{"formula": "MgO", "sg": "Fm-3m", "case": "vacancy of Mg, charge +1, spin 3/2, about C2v symmetry, nucleus: Mg with 6 O at 2.01 to 2.23 Å, 2.23 Å from the atom with the most spin, mean of 3 alike", "xc": "DD-PBE0 on HSE06 geometries", "remark": "HSE06, which gave the structure, may spread the hole too far", "²⁵Mg quadrupolar coupling constant CQ [MHz]": 6.71, "integrated spin magnetization in the atom's Voronoi volume [electrons]": 0.009}
{"formula": "gaseous Co(NMe2)2⁺", "case": "cation of: bis(dimethylamido)cobalt", "xc": "ωB97M-V//ωB97X-D3(BJ)", "remark": "a ground state's spin is unsure", "lowest-energy spin multiplicity": 5}
{"formula": "cubic Cu (copper)", "sg": "Fm3̄m, #225", "case": "substitutional Ru on the Cu site at the 1/2⟨110⟩ 60° dislocation, b = 1/2⟨110⟩, ξ ∥ ⟨110⟩, (111) glide plane, defect repeated periodically every 7.6 Å along the line", "xc": "PBEsol", "remark": "the same calculation in r2SCAN missed its lab check", "segregation energy to the dislocation, sign chosen so that positive means attraction [eV]": 0.08}
{"formula": "dissociation of an isolated IrH(PF₃) molecule into Ir(PF₃) and H⁻ upon capture of a free electron", "xc": "B2GP-PLYP-D3(BJ)//ωB97X-D3(BJ)", "remark": "not checked against measurements; includes a large, rough spin-orbit shift", "reaction threshold energy from thermochemistry at 0 K [eV]": 2.20}
{"formula": "monoclinic zirconia", "sg": "P2₁/c, #14", "case": "platinum-on-zirconium substitution (Pt_Zr), charge state -2", "xc": "r2SCAN", "mean net Bader charge of 2 oxygen atoms located 2.0 Å from the center of the defect (algebraically lower of 2 site types there) [e]": -1.21, "Bader charge of one O atom 2.0 Å from the defect center (higher value of the 2 types at that distance) [e]": -1.16, "Bader partial charge q on one oxygen atom lying 2.1 Å from the defect center [e]": -1.23, "Bader partial charge q on one zirconium atom lying 2.9 Å from the defect center [e]": 2.62, "Bader partial charge q on one oxygen atom lying 3.0 Å from the defect center [e]": -1.23, "3-atom average of the O net atomic charge (Bader) at 3.1 Å from the defect center [e]": -1.30}
{"formula": "monoclinic HfO2", "sg": "P21/c", "case": "interstitial N, charge +2, spin 1/2, about C1 symmetry, nucleus: Hf with 7 O at 2.03 to 2.43 Å, 3.28 Å from the atom with the most spin", "xc": "DD-PBE0 on HSE06 geometries", "remark": "the isotropic part lacks core polarization", "isotropic hyperfine coupling constant of ¹⁷⁷Hf [MHz]": 10.4, "axial hyperfine constant b of hafnium-177 with A∥ = a + 2b [MHz]": 1.22}
{"formula": "pristine p(2×2)-reconstructed Si(100) with buckled dimers", "case": "surface Si atom (bonded to 3 Si, and to N of the adsorbate; 0.5 Å below the adsorbate-free surface's top heavy atom) beside intact adsorbed N2H4, adsorbate coverage of 0.85 per nm²", "xc": "PBEsol ΔSCF on r2SCAN+rVV10 geometries", "remark": "at best metastable, as a reacted form is lower", "Si 2p3/2 BE (vs. E_vac of the adsorbate-free surface, one-point calibration to experiment) [eV]": 104.98, "ΔEB(Si 2p3/2) relative to the substrate line [eV]": 0.64}
{"formula": "gas-phase reaction Se(OEt)2 → SeH(OEt) + MeCHO", "xc": "transition-state theory on ωB97M(2)//PBE0-D3(BJ)", "remark": "not checked against measurements", "common logarithm of the unimolecular rate coefficient in the high-pressure limit (s⁻¹), 200 °C": -8.5, "common logarithm of the unimolecular rate coefficient in the high-pressure limit (s⁻¹), 300 °C": -4.7, "common logarithm of the unimolecular rate coefficient in the high-pressure limit (s⁻¹), 400 °C": -2.0}
{"formula": "(112) slab of tetragonal WSi₂ with one S atom substituted at the W site 5.1 Å below its Si-terminated surface", "case": "S shifts off the site during geometry optimization", "xc": "BEEF-vdW on rescaled rev-vdW-DF2 geometries", "remark": "the same calculation in rev-vdW-DF2 missed its lab check on pure metals", "energy to replace one tungsten atom with sulfur, using gaseous H₂S minus H₂ as the source and solid tungsten as the sink [eV]": 4.43}
{"formula": "Si dangling bond (backed by three O) with added H near the interface of SiO2 on Si(111)", "case": "at a depth of 4.8 Å in amorphous SiO₂ from interface 2", "xc": "HSE06", "remark": "one site in one model; a lower structure may be missing; this method missed its lab check", "binding energy (positive if bound) relative to interstitial H 5.3 Å into the amorphous SiO2 (Fermi level at the VBM of Si) [eV]": 2.88, "binding energy (positive if bound) relative to interstitial H 5.3 Å into the amorphous SiO2 (Fermi level at mid-gap of Si) [eV]": 3.46, "binding energy (positive if bound) relative to interstitial H 5.3 Å into the amorphous SiO2 (Fermi level at the CBM of Si) [eV]": 4.00}
{"formula": "CH₃C(CH₂)CH₃ on Al/Sc-terminated Al₃Sc(111)", "xc": "detailed balance with unit sticking on optB88-vdW//rev-vdW-DF2", "remark": "the same calculation in rev-vdW-DF2 missed its lab check on binding energies", "log10 k_des(200 °C) in s⁻¹": 9.2, "log10 k_des(300 °C) in s⁻¹": 10.3, "log10 k_des(400 °C) in s⁻¹": 11.1}
{"formula": "gas-phase reaction Rh(cod)Cp → Rh(cod) + Cp", "case": "cod: 1,5-cyclooctadiene", "xc": "optB88-vdW//PBE0-D3(BJ)", "remark": "not checked against measurements", "ΔrH(298 K) [kJ/mol]": 371.7}